First-principles data

With PBEsol, we obtain for diffusive transport of indium in the bulk of ruthenium (remark: the same calculation in r2SCAN missed its lab check) a diffusion barrier of the In_RuV_Ru pair of 2.56 eV.